Simulation summary

DFT (PBEsol) gives Al2GaP3 [No. 9] a hole effective mass mh* harmonically averaged over directions of 0.299 m0, a modulus of rigidity (Hill average) of 47.98 GPa, an E_Hill of 121.4 GPa, a Poisson's ratio (Voigt–Reuss–Hill average) of 0.266, a HV (empirical estimate) of 7.244 GPa and an isotropic aggregate VP of 7.143 km s⁻¹.